| crystal | symmetry | case | theory | remark | surface energy σ [J/m^2] |
|---|---|---|---|---|---|
| orthorhombic In2STe2 | Imm2 | (100) face, 8.7-Å-thick slab | DFT (PBEsol) | - | 0.4 |
| orthorhombic CoPt3Ni2 intermetallic | Cmmm | (010) face, 11.4-Å-thick slab | WC | doubtful: it includes the strain energy of another functional's geometry | 2.7 |
| tetragonal ZrIn3 intermetallic | I4/mmm | (100) face, 8.4-Å-thick slab | DFT (r2SCAN) | - | 1.2 |
| Mg3ZnAl3 | P63/m | (10-11) surface, 7.7 Å film | DFT (r2SCAN) | - | 0.9 |
| rhombohedral hafnium gallium carbide Hf2GaC | R-3m | (11-20) face, 4.9-Å-thick slab | r2SCAN+SOC | doubtful: it includes the strain energy of another functional's geometry | 2.5 |
| hexagonal Zr3Pt2AuAl3 intermetallic | P-62m | (10-10) face, 11.8-Å-thick slab | SOGGA | - | 2.3 |
| tetragonal Ta4Mo intermetallic | I4/mmm | (101) face, 9.5-Å-thick slab | DFT (r2SCAN) | - | 3.0 |
| La3Ni2Ge2 | Immm | (100) surface, 8.5 Å film | SevenNet-l3i5 (machine-learned potential) | - | 0.9 |
| trigonal PdNiIn3 intermetallic | P-3m1 | (10-10) face, 7.7-Å-thick slab | DFT (PBEsol) | - | 1.3 |
| orthorhombic Ni3Cu2Al5 intermetallic | Cmmm | (100) face, 4.1-Å-thick slab | DFT (r2SCAN) | - | 1.5 |
| L12 CrPt3 | - | (311) face, 7.0-Å-thick slab | hybrid DFT (HSE06) | doubtful: it includes the strain energy of another functional's geometry | 2.1 |
| B2NP | R3m | (11-20) surface, 4.4 Å film | hybrid DFT (HSE06) | doubtful: it includes the strain energy of another functional's geometry | 1.1 |
| monoclinic Pt2NiCuAl6 intermetallic | Cm | (010) face, 8.3-Å-thick slab | SevenNet-0 (machine-learned potential) | - | 1.0 |
| tetragonal RuPt2 intermetallic | I4/mmm | (001) face, 17.5-Å-thick slab | WC | doubtful: it includes the strain energy of another functional's geometry | 1.9 |
| RbSr2BiO5 | Immm | (100) surface, 8.5 Å film | hybrid DFT (HSE06) | - | 0.6 |
| monoclinic yttrium hafnium nitride Y5HfN6 | C2/m | (010) face, 10.1-Å-thick slab | r2SCAN+D3(BJ)-ATM | - | 2.4 |
| tetragonal Ir4Ni intermetallic | I4/m | (100) face, 8.9-Å-thick slab | hybrid DFT (HSE06) | doubtful: it includes the strain energy of another functional's geometry | 3.4 |
| TaN | P-62m | (10-10) surface, 16.5 Å film | PET-OMat-S (machine-learned potential) | - | 2.1 |
| V9Cu | Cmmm | (010) surface, 4.0 Å film | DFT (r2SCAN) | - | 2.5 |
| VMnAl2 | F-43m | (110) surface, 16.6 Å film | DFT (LDA) | doubtful: it includes the strain energy of another functional's geometry | 2.8 |
| orthorhombic Ti3GeC | Cmcm | (110) face, 6.0-Å-thick slab | hybrid DFT (HSE06) | doubtful: it includes the strain energy of another functional's geometry | 2.6 |
| monoclinic LaYFe2CGe2 | Cm | (010) face, 8.0-Å-thick slab | DFT (PBEsol) | - | 2.0 |
| orthorhombic WIr2Al8 intermetallic | Immm | (001) face, 16.5-Å-thick slab | MACE-MPA-0 (machine-learned potential) | - | 1.6 |
| orthorhombic MnNi5 intermetallic | Cmmm | (100) face, 5.2-Å-thick slab | hybrid DFT (HSE06) | doubtful: it includes the strain energy of another functional's geometry | 1.7 |
| gersdorffite-Pca21 (nickel sulfarsenide) | - | (100) face, 5.6-Å-thick slab | SevenNet-0 (machine-learned potential) | - | 0.3 |
| monoclinic manganese iron sulfide MnFeS3 | P21/m | (110) face, 11.2-Å-thick slab | MACE-MPA-0 (machine-learned potential) | - | 0.8 |
| monoclinic silver fluoride Ag5F6 | C2/m | (010) face, 14.6-Å-thick slab | DFT (PBEsol) | - | 0.6 |
| Co3Cu2Al8 | Cmmm | (110) surface, 13.1 Å film | PET-OMat-S (machine-learned potential) | - | 1.3 |
| L12 UPb3 | - | (111) face, 10.9-Å-thick slab | PET-OMat-S (machine-learned potential) | not the ground state | 0.4 |
| SrLaZn2Si2 | P-3m1 | (11-20) surface, 6.3 Å film | r2SCAN+D4 | - | 1.3 |
| tetragonal MgCN2 (magnesium carbodiimide) | I-42d | (110) face, 15.8-Å-thick slab | DFT (PBEsol) | doubtful: the cells may differ in a second way, such as a distortion that only some of them made, so their differences needn't come from the stated change | 0.3 |
| tetragonal NbRhAu intermetallic | I4mm | (110) face, 9.5-Å-thick slab | DFT (r2SCAN) | - | 1.6 |